DFT results

[r²SCAN+rVV10] α-cristobalite SiO2(101) with 4.9 single silanols per nm², band of the Si-O stretch of OH bonded to Si (mixed with the motion of the slab's own bonds; the lower in wavenumber of 2 such; 2 modes per cell) at the reacting site after the step O-SiMe3* + SiCl4 → O-SiCl3* + SiMe3Cl (earlier: SiMe3(NMe2) binds at O-H and loses NMe2 as HNMe2), 1.6 nm² cell (remark: such values missed their lab check in r2SCAN+rVV10; the product may have lower forms): minimum harmonic wavenumber among the band's modes = 932 cm⁻¹, ω_harm (highest mode of the band) = 951 cm⁻¹